{"compound": "zinc blende ZnS", "space_group": "F-43m, cubic", "system": "Va_Zn–Al_Zn pair, charge -1, atom: Al with 4 S at 2.21 to 2.30 Å, part of the defect", "method": "PBEsol ΔSCF on r2SCAN geometries", "remark": "such values missed their lab check, which had only other elements", "Al 2p binding energy minus that of aluminum substituting for zinc in charge state +1 [eV]": -0.88}
{"compound": "amorphous Al2O3 on amorphous SiO2", "system": "Al atom (bonded to 1 H at 1.56 Å and 3 O at 1.72 to 1.83 Å; bonded to the added H; 0.5 Å into the amorphous SiO2 from the interface) at interstitial H (charge -1; 1.4 Å into the amorphous SiO2 from the interface) in a stack", "method": "PBEsol ΔSCF on HSE06 geometries", "remark": "atoms' shifts narrowly missed their lab check; one small model of the interface; the frozen core made Al's shifts 12% off in test molecules; not converged with the cell's size", "Al 2p CLS vs. the same atom with the defect absent [eV]": -1.53, "initial-state term of ΔEB(Al 2p) relative to the same atom in the defect-free model [eV]": -1.42}
{"compound": "wurtzite AlN", "space_group": "P63mc", "system": "Al on N's site, charge +4, atom: Al with 4 N at 2.05 to 2.14 Å and 5 Al at 2.45 to 2.49 Å, part of the defect", "method": "PBEsol ΔSCF on r2SCAN geometries", "remark": "such values missed their lab check, which had only other elements; metastable, as the same atoms form a lower defect", "ΔEB(Al 2p) relative to the perfect crystal [eV]": 3.06}
{"compound": "bixbyite Sc2O3", "system": "Va_O–Al_Sc pair, charge 0, on the Sc site with 6 O at 2.12 Å, atom: Al with 5 O at 1.90 to 1.97 Å, part of the defect", "method": "PBEsol ΔSCF on r2SCAN geometries", "remark": "such values missed their lab check, which had only other elements", "Al 2p binding energy minus that of aluminum substituting for scandium in charge state 0 [eV]": -0.42}